PBEsol run on rhombohedral ordered InP0.4Sb0.6 (R3m), -1.5% isotropic strain within the (11-20) plane finished: strain-induced change in total energy = 4.058 meV/atom, average in-plane normal stress (+ tensile, − compressive) = -1.410 GPa
PBE run on cubic yttrium rhodium carbide YRh3C (Pm-3m), uniaxial [111] strain of +3% finished: strain-induced change in total energy = 8.376 meV/atom, stress along the uniaxial loading direction (positive for tension) = 6.163 GPa
SevenNet-l3i5 (machine-learned potential) run on orthorhombic hafnium vanadium oxide HfV2O6 (C222), -1% isotropic strain within the (100) plane finished: strain-induced change in total energy = 0.706 meV/atom, average in-plane normal stress (+ tensile, − compressive) = -0.528 GPa
PBEsol run on HfNbN2 (P4/mmm), +2% uniaxial strain along [100] (remark: doubtful) finished: strain-induced change in total energy = 3.577 meV/atom
MACE-MPA-0 (machine-learned potential) run on monoclinic lithium manganese oxide LiMn2O3 (C2/c), +2% isotropic strain within the (100) plane (remark: not the ground state) finished: strain-induced change in total energy = 4.809 meV/atom, average in-plane normal stress (+ tensile, − compressive) = 3.577 GPa
PBEsol run on orthorhombic Au-Pd-Cu-Sn compound Au3PdCu4Sn4 (Amm2), -2.25% axial strain along [100] at fixed cross-section (remark: doubtful) finished: strain-induced change in total energy = 5.972 meV/atom
PET-OMat-S (machine-learned potential) run on rhombohedral barium manganese oxide BaMnO3 (R3m), +3% isotropic strain within the (0001) plane finished: strain-induced change in total energy = 16.49 meV/atom, average in-plane normal stress (+ tensile, − compressive) = 6.055 GPa
PBE run on delafossite PdCoO2 (R-3m), +1.2% uniaxial strain along [11-20] finished: strain-induced change in total energy = 0.961 meV/atom, stress along the uniaxial loading direction (positive for tension) = 2.686 GPa
GFN1-xTB (tight binding) run on zinc-blende AlP, -2% isotropic strain within the (001) plane finished: strain-induced change in total energy = 5.756 meV/atom, average in-plane normal stress (+ tensile, − compressive) = -2.208 GPa
Tersoff (force field) run on 24R-SiC, under biaxial strain of +3.6% in the (0001) plane, other dimensions fixed finished: strain-induced change in total energy = 45.78 meV/atom, average in-plane normal stress (+ tensile, − compressive) = 19.22 GPa
SevenNet-l3i5 (machine-learned potential) run on trigonal bismuth selenide Bi2Se (P-3m1), -1.2% isotropic strain within the (10-10) plane finished: strain-induced change in total energy = 1.367 meV/atom, average in-plane normal stress (+ tensile, − compressive) = -0.567 GPa
PET-OMat-S (machine-learned potential) run on K2RuCl3Br3 (R3m), +1% biaxial strain in the (0001) plane finished: strain-induced change in total energy = 0.393 meV/atom, average in-plane normal stress (+ tensile, − compressive) = 0.202 GPa